Sc3InBi2O4 (space group Amm2) by r²SCAN+rVV10 (remark: doubtful: the cell and its end members may not have kept one structure) → mixing enthalpy with respect to I4/mmm Sc2BiO2 and I4/mmm In2BiO2 -5.622 meV/atom